Computed values

crystal	space group	theory	remark	formation energy [eV/atom]
TaMoSSe3	P3m1	r²SCAN+SOC	doubtful: it includes the strain energy of another functional's geometry	-0.90